r²SCAN predicts that C solute at the Σ13 (510)/[001] symmetrical tilt grain boundary of bcc Mo (lowest-energy site, one solute atom per 0.76 nm²) has a shortest C-Mo distance from the solute of 2.22 Å, a Bader charge of the C solute of -1.52 e and a Voronoi volume of the C solute of 10.6 Å³.